Computed values

Within r2SCAN, monoclinic Cu₂CdGeSe₂S₂ in C2 is found to have a density of 5.19 g/cm³, an energy above competing phases of 12 meV/atom and a cohesive energy of 3.43 eV/atom.
BaAl2O4 in P63/mcm was studied in r2SCAN (remark: without LO-TO splitting), where its top optical phonon equals 1005 cm-1.
Within r2SCAN+rVV10, against HSE06's band edges, an antimony-for-tellurium substitution (Sb_Te) in monoclinic ordered SiTe₁.₂₅Se₀.₇₅ in P2₁/c is found to have a defect's deepest level, from the nearer band edge of 1.02 eV, a defect's donor level, below the conduction-band bottom of 1.77 eV, a defect's acceptor level, above the valence-band top of 1.17 eV, a defect's classical barrier to capture of 1.37 eV and a peak energy of the acceptor's emission of 0.99 eV.
Within r2SCAN, trigonal CuHf₃S₆ in P3̄1m is found to have a net moment of 0.00 μB/atom.
orthorhombic ordered BeGe₀.₄Si₀.₆N₂ in Pna2₁ was studied in r2SCAN, where its volume equals 8.7 Å³/atom.
Within r2SCAN, Cs3KLi2(PO4)2 in P-4 is found to have a density of 4.18 g/cm³, an energy above competing phases of 35 meV/atom and a cohesive energy of 4.64 eV/atom.
orthorhombic Sr₂CO₄ in Pnma was studied in r2SCAN, where its volume equals 12.0 Å³/atom.
Within r2SCAN, monoclinic La₆Zr₃N₁₀ in C2/m is found to have a calculated band gap of 0.91 eV.